Computed values

BaLaO4Sc (space group P4/nmm) by DFT (PBE) => heat of formation -3.25 eV atom⁻¹
HTeY (space group P-6m2) by DFT (PBE) => heat of formation -1.17 eV atom⁻¹
AlBBe2 (space group I4mm) by DFT (r2SCAN) => heat of formation 0.37 eV atom⁻¹
3C-silicon carbide (space group F-43m) by DFT (PBE) => heat of formation -0.20 eV atom⁻¹; vs experimental value: formation enthalpy -65 kJ/mol (cubic)
TlI-type tin monosulfide by optB86b-vdW => heat of formation -0.53 eV atom⁻¹; vs experimental value: SnS (Pnma): formation enthalpy -100 kJ/mol (298 K)
Ba2AcBiO6 (space group P21/c) by DFT (r2SCAN) => heat of formation -2.56 eV atom⁻¹
m-B3Ni4 by DFT (r2SCAN) => heat of formation -0.28 eV atom⁻¹; vs experimental value: B3Ni4 (orthorhombic, Pnma): formation enthalpy -179.1 kJ/mol (298 K)
LaPd3S4 (space group Pm-3n) by DFT (PBE) => heat of formation -0.98 eV atom⁻¹
Li2CdSnS4 (space group Pmn21) by hybrid DFT (HSE06) => heat of formation -0.97 eV atom⁻¹
PuNi3-type Fe3Th by DFT (r2SCAN) => heat of formation 0.05 eV atom⁻¹
FeMn2O6Ti (space group P1) by r2SCAN+U => heat of formation -2.30 eV atom⁻¹
AgF3Mg (space group R-3) by DFT (r2SCAN) => heat of formation -2.73 eV atom⁻¹
Ba4Fe2O7 (space group P4/mmm) by r2SCAN+U => heat of formation -2.52 eV atom⁻¹
AsPSSn (space group Pmn2_1) by r2SCAN+rVV10 => heat of formation -0.21 eV atom⁻¹
F6Mn2Ni (space group P-31m) by DFT (r2SCAN) => heat of formation -2.63 eV atom⁻¹
copper strontium tin selenide (space group Ama2) by DFT (r2SCAN) => heat of formation -0.83 eV atom⁻¹
F2Ni9O8 (space group R-3m) by r2SCAN+U => heat of formation -1.39 eV atom⁻¹
MnNa2O6Te (space group P-31c) by DFT (r2SCAN) => heat of formation -1.76 eV atom⁻¹
Cu2Li4S3 (space group P2/c), treated as non-magnetic by DFT (r2SCAN) => heat of formation -0.98 eV atom⁻¹
RbGdSe2 (space group R-3m) by DFT (PBE) => heat of formation -1.75 eV atom⁻¹
AlAs4LiMn4 (space group I-42m) by DFT (r2SCAN) => heat of formation -0.49 eV atom⁻¹
CdTiO3 (space group Pmc21) by DFT (r2SCAN) => heat of formation -2.52 eV atom⁻¹; vs experimental value: CdTiO3 (α): formation enthalpy -294.42 kcal/mol (298 K)
BaCrHO2 (space group Cm) by DFT (r2SCAN) => heat of formation -2.10 eV atom⁻¹
KIrBi (space group P213) by DFT (r2SCAN) => heat of formation 0.14 eV atom⁻¹
Ni3RbS4Tl (space group Cmmm) by r2SCAN+rVV10 => heat of formation -0.68 eV atom⁻¹
FeLiP (space group P4/nmm) by r2SCAN+rVV10 => heat of formation -0.59 eV atom⁻¹
LaBC5 (space group Cmcm) by DFT (r2SCAN) => heat of formation -0.26 eV atom⁻¹
CoCsO2 (space group I-42d) by DFT (r2SCAN) => heat of formation -1.42 eV atom⁻¹
K6Mn6Ni5O23 (space group P1) by r2SCAN+U => heat of formation -1.60 eV atom⁻¹
AlCoFeO4 (space group Imma) by DFT (PBE) => heat of formation -1.64 eV atom⁻¹
BiF6Tl (space group P-6m2) by DFT (r2SCAN) => heat of formation -2.24 eV atom⁻¹
Ag6Mo10O33 (space group P-1) by r2SCAN+rVV10 => heat of formation -1.76 eV atom⁻¹